First-principles data

| Crystal | System | Functional | Remark | Vertical ionization energy [eV] | Adiabatic ionization energy [eV] | Vertical electron affinity [eV] |
|---|---|---|---|---|---|---|
| gaseous Mo(CO)5(PH3) | name: pentacarbonyl(phosphine)molybdenum | B2GP-PLYP-D3(BJ)//ωB97X-D3(BJ) | not checked against measurements | 8.23 | 7.99 | 0.12 |